Task: estimate the optB88-vdW result for neutral silver on the zirconium site (Ag(Zr)) in AgIrZrSc (space group No. 216) (32-atom simulation cell, with respect to the elemental phases) (remark: doubtful: it includes the strain energy of another functional's geometry).
Answer: E_f 0.5 eV